Calculated properties

Calculations on monoclinic Ag1 Ga1 Se1 Te1 in Cc with DFT-PBEsol yield an average nearest-neighbor distance at the 4-coordinate Ag site of 2.671 Å.